Calculations on Hf2InTe4 in P2/m with r2SCAN yield a calculated band gap of 0.00 eV. Calculations on Au2MnPt9 in P4/mmm (biaxially strained by -0.75% in the (100) plane) with PBEsol yield a calculated band gap of 0.00 eV. Calculations on Ni2S3 in R-3 (same cell size and shape as Ni2Se3) with vdW-DF3-opt1 yield a calculated band gap of 0.00 eV. Calculations on Al6CoCu3 in P3m1 (under uniaxial strain of -1.5% in the [1-100] direction) with TPSS yield a calculated band gap of 0.00 eV. Calculations on Br6ITl in P-1 with MGGAC yield a calculated band gap of 2.23 eV. With HSE12s, we obtain for AlNbW2 in P4/mmm (P4/mmm ordering, 33% unlike pairs) a calculated band gap of 0.00 eV. Calculations on GeH4 in I-43m (at p = 1 GPa) with TPSSh yield a calculated band gap of 7.58 eV. Calculations on Mg3Nb2O8 in C2/m (under uniaxial strain of -1% in the [100] direction) with PBEsol yield a calculated band gap of 4.36 eV.